Computed values

Ga-Zn-O in the amorphous phase (Ga:Zn at. ratio 1:5), Zn atom (bonded to 3 O; to 4 O without the defect; 2.38 Å from the defect) at an O vacancy holding one H (charge +1; as H on metal; the missing O was bonded to 1 Ga and 3 Zn; nearest metals Zn at 1.9 Å, Ga at 2.0 Å, Zn at 2.0 Å, Zn at 2.4 Å and Zn at 3.1 Å)
functional: DFT-r2SCAN
remark: not checked against measurements; a learned potential made the glass; without the cell's charged background, about 0.2 eV higher per unit of positive charge; with the core hole its sign may differ
initial-state ΔBE(Zn 1s) vs. the Zn mean in the defect-free film: 1.05 eV
defect-induced initial-state shift in the Zn 1s binding energy of the same atom: 0.44 eV

Ga-Zn-O in the amorphous phase (Ga:Zn at. ratio 1:2), Zn atom (bonded to 4 O; 2.93 Å from the defect) at interstitial H (charge -1; as H on metal; nearest metals Ga at 1.5 Å, Ga at 2.6 Å, Zn at 2.9 Å, Zn at 3.0 Å and Ga at 3.1 Å)
functional: DFT-r2SCAN
remark: not checked against measurements; a learned potential made the glass; usually not the lowest form at this charge; includes a lasting rearrangement of the glass; without the cell's charged background, about 0.2 eV higher per unit of positive charge; with the core hole its sign may differ
initial-state ΔBE(Zn 1s) vs. the Zn mean in the defect-free film: -0.26 eV
defect-induced initial-state shift in the Zn 1s binding energy of the same atom: -0.54 eV